Computed values

DFT-HSE06 run on m-hafnium oxide, S–In complex (S_O–In_Hf), charge 0, spin 1/2, on the O site with 3 Hf at a mean 2.08 Å, about C1 symmetry, nucleus: Hf with 6 O at 2.04 to 2.22 Å and 1 S at 2.84 Å, 2.84 Å from the atom with the most spin (remark: this charge is never the stable one; the isotropic part lacks core polarization) finished: isotropic ¹⁷⁷Hf hyperfine coupling a = 9.56 MHz, axial ¹⁷⁷Hf hyperfine coupling b (A∥ = a + 2b) = 3.67 MHz